DFT results

Formula, Space group, Method, Remark, Volume [Å³ per atom]
CrPd2Au6, C2/m, MACE-MPA-0 (machine-learned potential), not the ground state, 17.1